Formula	Space group	Functional	Wavelength of the dip in R(λ) [nm]	Reflectivity at the dip [%]
La2Au3ZnIn4	P-4m2, tetragonal	r²SCAN	410	45